First-principles data

Within r²SCAN+rVV10, free-standing defect-free H-phase MoS2 monolayer with one Al adatom, at 2% biaxial tensile strain (where it lands) (remark: the spin state depends on the k-mesh) is found to have a local magnetic moment on the Al atom from Hirshfeld partitioning of 0.01 μ_B and a net magnetic moment (spin) of 1 μ_B.